compound & symmetry & system & method & remark & result \\
\hline
VPdNi(110) & Imm2 & d_slab = 4.3 Å & PBEsol & doubtful: it includes the strain energy of another functional's geometry & surface energy σ 2.33 J m-2 \\
β-AlGaO3 & - & - & r²SCAN & doubtful: it includes the strain energy of another functional's geometry & ΔE_mix vs. C2/m Ga2O3 and C2/m Al2O3 -5.439 meV atom⁻¹ \\
ScCdInO4(11-20) & R3m & d_slab = 5.1 Å & PBE0+D3(BJ)-ATM & - & theoretical energy band gap 3.60 eV \\
NbC & I4/mmm & with +1.6% equibiaxial strain applied parallel to (001) & PBEsol & - & a 3.196 Å; c lattice constant 4.424 Å \\
Heusler FeCo2In(110) & - & d_slab = 6.2 Å & PBEsol & - & average nearest-neighbor distance ⟨dNN⟩ 2.479 Å; geometric slab thickness excluding atomic radii 4.896 Å; smallest interatomic separation 2.447 Å \\
TiSi(010) & Cmmm & d_slab = 4.2 Å & PBE & - & density of electronic states g(E) within roughly 0.2 eV on either side of the Fermi level 0.528 states/eV per atom \\
LiAg3(100) & I4/mmm & d_slab = 3.9 Å & MACE-MPA-0 (machine-learned potential) & - & surface energy σ 0.73 J m-2 \\
Hf2ZrS3Se3 & P3m1 & Nb substitutional on Hf (site 2 of 2), 12.5% Nb-doped & LDA & - & net μ_spin per cell 1 μB; largest local spin magnetic moment μ_spin 0.475 μB \\